Calculated properties

A surface Al atom (bonded to F and 4 O, and to N of the adsorbate; 1.7 Å below the adsorbate-free surface's top heavy atom) beside intact adsorbed NH3 on F/a-Al2O3 at 7.2 F atoms nm⁻² (coverage 0.90 per nm²) was studied in PBEsol ΔSCF on r²SCAN+rVV10 geometries (remark: its lab check passed, but had no case like this; one small patch, and a learned potential made the glass; the surface is metastable, as it has a lower form; its calibration, in a metal, may not carry over; a bond of the surface opens), where its E_B(Al 2p3/2) (adsorbate-free surface E_vac = 0, calibrated to one experimental line) equals 81.41 eV.